Computed values

CoCu2S4 [#74] / DFT (LDA) (remark: doubtful: it includes the strain energy of another functional's geometry) / energy of mixing from Co3S4 and Cu3S4 in the Fd-3m structure -55.94 meV/atom
Co2CuS4 [Fd-3m] / SevenNet-0 (machine-learned potential) / energy of mixing from Co3S4 and Cu3S4 in the Fd-3m structure -110.5 meV/atom